Q: What does PBEsol give for Mo9PtNiCu (P4mm) (+1.6% biaxial strain in the (001) plane)?
A: The volume is 15 Å³/atom.